DFT results

Calculations on orthorhombic WCoPt (space group Imm2, no. 44) with PET-OMat-S (machine-learned potential) (remark: without LO-TO splitting) yield a highest zone-center phonon frequency of 211 cm⁻¹. With GGA-PBEsol, we obtain for Ti2VO4 (space group Fdd2) (remark: without LO-TO splitting) a highest zone-center phonon frequency of 566 cm⁻¹.